Formula	Symmetry	System	Method	Remark	Result
Cd2Al8As7PS2	Pm	-	MS0	-	hole mass (harmonic mean over directions) 0.352 m_e; median energy of the optical transitions 5.234 eV
TiRhZn	P-3m1	titanium-site niobium, 1 out of 12	r²SCAN+D3(BJ)-ATM	-	substitution energy 1.04 eV
NbS2H	R3m	sheet, 4 layers	r²SCAN+D3(BJ)	-	calculated smallest direct gap 2.267 eV
MgLa2Y	P4mm	(110)-oriented surface, 5.2-Å-thick slab	SevenNet-0 (machine-learned potential)	-	surface energy 0.43 J/m²
Ba3Sr2Pt	-	(100) film, about 9 Å thick (on the ordered crystal's own axes), with La for the outermost Ba	PBEsol	-	work function 2.82 eV
Mo3InS3	P63/m	(0001)-oriented surface, 6.6-Å-thick slab	r2SCAN	-	mean distance to the nearest neighbour 2.525 Å; distance between the film's outermost nuclei 4.493 Å; shortest distance between two atoms 2.423 Å
InSb5Te9	P3m1	neutral tellurium vacancy defect (site 3 of 9), 45-atom cell, chemical potentials of the pure elements	rVV10	-	formation energy 1.64 eV
Zr2TiZn3	P4/mmm	-	vdW-DF3-opt1	-	calculated band gap 0.00 eV
Heusler HfNi2Al	-	hafnium-site gallium, 1 out of 8	HSE06	-	density of states within about 0.4 eV of the Fermi level 0.429 states/eV per atom
Hg2Zn3Te5	Cm	-	PBEsol	-	lowest optical phonon at the zone centre (negative if imaginary) 23.30 cm⁻¹
La3Rh2CuIn3	P-62m	(10-10)-oriented surface, 6.5-Å-thick slab	HSEsol	-	density of states within about 0.2 eV of the Fermi level 0.507 states/eV per atom
Zr3Nb2N5	C2/m	-	HSE06	-	calculated band gap 0.00 eV
Nb2FeB2	P4/mbm	neutral antisite iron on the niobium sublattice, 30-atom cell, chemical potentials of the pure elements	HSE06	doubtful: it includes the strain energy of another functional's geometry	formation energy 2.20 eV
Ga7AlAs7Sb	R3m	neutral antisite aluminum on the arsenic sublattice (site 3 of 7), 48-atom supercell	HSE06	-	calculated gap between filled and empty levels 0.000 eV
AgHg2TlS4	I-42m	silver-site cadmium, 1 out of 4	r²SCAN-L	-	calculated gap between filled and empty levels 0.000 eV
Cs2SeCl6	Fm-3m	neutral selenium vacancy defect, 36-atom supercell	vdW-DF2	-	calculated gap between filled and empty levels 0.484 eV